Simulation summary

Compound, Case, Method, Remark, Result
bimolecular gas-phase exchange In(CH3)3 + BCl3 → In(CH3)2Cl + BCl2CH3, -, ωB97M-V//ωB97X-D3(BJ), -, Eckart tunnelling factor κ at 100 °C for the highest TS 1.1; Eckart tunnelling factor κ at 200 °C for the highest TS 1; Eckart tunnelling factor κ at 300 °C for the highest TS 1; Eckart tunnelling factor κ at 400 °C for the highest TS 1
a-GaZnO (Ga:Zn = 1:1), "Zn atom (bonded to 4 O; 3.26 Å from the defect) at interstitial H (charge -1; as H on metal; nearest metals Ga at 1.6 Å, Zn at 2.4 Å, Ga at 3.0 Å, Ga at 3.2 Å and Zn at 3.3 Å)", r²SCAN, such values missed their lab check; a learned potential made the glass; usually not the lowest form at this charge, ⁶⁷Zn quadrupolar coupling constant C_Q 19.1 MHz; asymmetry ηQ of the quadrupole coupling tensor 0.43
gaseous GeH3F, name: fluorogermane, ωB97X-D3(BJ), -, centre-to-ligand Ge–H distance 1.530 Å; distance between Ge and F 1.746 Å; F–Ge–H angle 106 degrees; H–Ge–H angle 112 degrees
rutile TiO2 with 2 Ga for Ti and 1 O vacancy in 8 formula units, "lowest arrangement found, (001) film at +2% biaxial strain, space group P1, the ideal rutile cell's axes a ≤ b", PBEsol on r2SCAN+rVV10 geometries, not checked against measurements, "avg. O Born effective charge (BEC, aa component) -2.60 e; mean Born charge of oxygen in the b direction -2.67 e; mean Z*cc(O) -3.16 e"
a-In–Ga–Zn–O with cation ratio In:Ga:Zn = 3:1:1, "O atom (bonded to 3 In at 2.09 to 2.15 Å), melt-quench model no. 3, without defects", HSE06 on r2SCAN geometries, such values missed their lab check; a learned potential made the glass, ¹⁷O QCC (C_Q) 4.21 MHz
a-Ta2O5 slab with 4.7 surface OH per nm², "reaction [C2H5O]* + Ru(tmm)(CO)3 → [C2H5O]Ru(tmm)(CO)2* + CO (Ru(tmm)(CO)3 = tricarbonyl(trimethylenemethane)ruthenium) at a full inhibitor layer of ethanol (bound by EtOH + OH* → C2H5O* + H2O; 4.7 per nm²), less one molecule per cell,, 1.27 nm² surface unit cell, gas-phase pressure of 10 Pa", transition-state theory on HSE06-D3(BJ)//r2SCAN+rVV10, not checked against measurements; an unconfirmed saddle; one patch of a glass that a learned potential made; the slab has a lower form; with estimated vibrations, "log k (base 10, k in s⁻¹) for the surface reaction from the adsorbed state at 250 °C -6.1"
B in place of Si at the B20 CoSi(001) ∥ O-terminated α-quartz SiO2(0001) coincidence interface, "substitutional solute on the Si sublattice at 0.6 Å from the interfacial plane, 1.54 nm² per solute, 8:7 supercell matching, rotation 0°, in-plane strain in SiO2 of 2.9% and 1.8%", r²SCAN, "not checked against measurements; an idealized interface, with no sites tried inside the SiO2; the partner has distorted; the host has moments that may be an artifact; the interface was relaxed in a higher electronic state", segregation energy relative to a substitutional site in bulk CoSi (negative = favorable segregation) -0.93 eV
β-Si3N4(0001) surface with 6.0 NH2/nm² and 6.0 NH/nm², "reaction N-SiH2I* + H → N-SiH2* + HI (ligand's removal by a hydrogen atom; following N-H* + SiH2I2 → N-SiH2I* + HI; the grafted Si is bonded to one NH of the surface), periodic cell with a 1.50 nm² cross section", r2SCAN+rVV10, the saddle may be that of another motion; so low a frequency is only rough, lower limit for the imaginary reaction-coordinate frequency of the activated complex 23 cm⁻¹